Simulation summary

With RPBE//rev-vdW-DF2, we obtain for Cu(acac)2 adsorbed on Al-terminated θ-CuAl2(001) precovered with 16.4 H per nm² (1.83 nm² cell, acac: acetylacetonate) (remark: the same calculation in rev-vdW-DF2 missed its lab check on clean surfaces; the surface itself rearranges; the layer rearranges into a higher form than its reference, and a lower one may exist; it may split as it lands; may include a further rebuilding of the surface; the clean surface was searched harder than the layer; it binds differently on the clean surface) a shift in adsorption energy vs. the clean surface (positive if weaker) of 1.11 eV.

With r2SCAN+rVV10, we obtain for a free-standing (110) film of 10 cation layers cut from zinc blende (F-43m) GaN (indexed on a 4.5 × 4.5 × 4.5 Å cell, 2×2 cell, with 6 H2O taken up on each face per 57 Å² cell) (remark: not checked against measurements) an interlayer spacing between cation layers 1 and 2 (numbered from the surface, averaged over both faces) of 1.675 angstrom, an interlayer spacing between cation layers 2 and 3 (numbered from the surface, averaged over both faces) of 1.550 angstrom, an interlayer spacing between cation layers 3 and 4 (numbered from the surface, averaged over both faces) of 1.608 angstrom, an interlayer spacing between cation layers 4 and 5 (numbered from the surface, averaged over both faces) of 1.578 angstrom and an interlayer spacing between cation layers 5 and 6 (numbered from the surface, averaged over both faces) of 1.599 angstrom.

Calculations on chd adsorbed on Rh(111) precovered with 1.3 hfac per nm² (1.57 nm² cell, chd: 1,3-cyclohexadiene, hfac: hexafluoroacetylacetonate) with r2SCAN+rVV10//rev-vdW-DF2 (remark: the same calculation in rev-vdW-DF2 missed its lab check on clean surfaces; the slab's lower magnetic state isn't used) yield an energy of adsorption (negative = exothermic) of -3.03 eV.

With PBEsol, we obtain for Cu/ML-WS2 (single adatom) at 3% biaxial tension (remark: the same calculation in r2SCAN+rVV10 missed its lab check on barriers) a ΔE_hop, easy direction of 0.298 eV.

Calculations on SiF4 adsorbed on hydroxylated β-Ga2O3(010) with 5.8 terminal OH and 5.8 bridging OH per nm² (molecular adsorption, coverage 0.73 nm⁻²) with r2SCAN+rVV10 (remark: not checked against measurements; a bond of the surface opens) yield an adsorption energy, defined as E(adsorbate/surface) − E(surface) − E(free adsorbate) of -2.17 eV.

Calculations on Ge substituting for Si paired with S substituting for O in α-quartz silica (space group P3221) (charge +1, spin 1/2, about C1 symmetry, nucleus: S with 1 Si at 2.18 Å and 1 Ge at 2.25 Å, part of the defect and with the most spin) with PBEsol on HSE06 geometries (remark: the isotropic part lacks core polarization) yield an isotropic ³³S hyperfine constant of 19.1 MHz and a ³³S anisotropic hf interaction constant b (A_parallel = a_iso + 2b) of 69.9 MHz.

With HSE06, we obtain for a vacancy of N in h-BN (space group P63/mmc) (net spin 0 μB at charge +1 and 1 μB at charge 0) a (+1/0) CTL above the VBM of 3.36 eV and a (+1/0) CTL below the CBM of 2.19 eV.

Calculations on a free-standing (110) film of 6 cation layers cut from rutile (P42/mnm) TiO2 (2×1 cell, bare, doped with 1 Y for Ti and 1 interstitial H per 38 Å² cell, dopants in the second cation layer) with PBEsol on r2SCAN+rVV10 geometries (remark: not checked against measurements) yield a solution energy (taking up bixbyite Y2O3 and H2O and giving off rutile TiO2) of 0.498 eV per Y and a dopant-induced shift in the vacuum-level step ΔE_vac (dopant side minus far side) of 0.22 eV.

Calculations on an interstitial H2 molecule in amorphous Ga-Zn oxide (Ga:Zn = 1:5) (mean over sites beside voids) with HISS + transition-state theory with r2SCAN prefactors (remark: a learned potential made the glass; not checked against measurements) yield a log10 of the per-second rate of H2 relocation over the lowest barrier, 0 charge state, 100 °C of 0.0, a log10 of the per-second rate of H2 relocation over the lowest barrier, 0 charge state, 250 °C of 3.5 and a log10 of the per-second rate of H2 relocation over the lowest barrier, 0 charge state, 400 °C of 5.4.

Calculations on an In atom (neighbours O at 2.06, 2.06 and 2.17 Å; H at 1.85 and 1.94 Å; nearest metal In at 3.25 Å; 1.75 Å from the defect) at an O vacancy holding two H (charge 0; as two H on metals; the missing O was bonded to 3 In; nearest metals In at 1.8 Å, In at 2.3 Å, In at 2.4 Å, In at 3.1 Å and In at 3.3 Å) in amorphous ternary oxide containing indium and zinc in a mole ratio of 5 to 1 with LAK ΔSCF on r2SCAN geometries (remark: not checked against measurements; a learned potential made the glass) yield a XPS chemical shift ΔE_b of the In 3d level relative to its mean in the defect-free film of 0.05 eV.

Calculations on an O atom (of a hydroxyl; neighbours Zn at 2.04 Å (which has 5 O), Zn at 2.10 Å (4 O), Zn at 2.15 Å (4 O), In at 2.63 Å (4 O); H at 0.988 Å; 0.99 Å from the defect) at interstitial H (charge -1; as a hydroxyl; nearest metals Zn at 2.3 Å, Zn at 2.4 Å, Zn at 2.5 Å, Zn at 2.5 Å and Zn at 2.5 Å) in amorphous ternary oxide containing indium and zinc in a mole ratio of 1 to 3 with HSE06 ΔSCF on r2SCAN geometries (remark: a learned potential made the glass; it may ionize in a larger cell; metals trap two of the electrons, and in HSE06 such forms are almost never as stable as charge +1; without the cell's charged background, about 0.2 eV higher per unit of positive charge) yield a XPS chemical shift ΔE_b of the O 1s level relative to its mean in the defect-free film of 1.30 eV.

Calculations on the reaction Al(CH3CH(CH2)CH3)2I* → Al(CH3CH(CH2)CH3)I* + CH3CH(CH2)CH3* on Al/Cu-terminated η2-CuAl(001) (axes b < c < a) with harmonic transition-state theory on r2SCAN+rVV10//rev-vdW-DF2 (remark: the same calculation in rev-vdW-DF2 missed its lab check on barriers; no saddle was found on the path) yield a decadic logarithm of the forward rate coefficient in s⁻¹ at 200 °C of 12.5, a decadic logarithm of the forward rate coefficient in s⁻¹ at 300 °C of 12.7, a decadic logarithm of the forward rate coefficient in s⁻¹ at 400 °C of 12.8, a log10 k_b (s⁻¹ per site, unit coverages) at 300 °C of 12.0 and a log₁₀ of the surface reaction probability per collision from the gas phase at 300 °C of 0.0.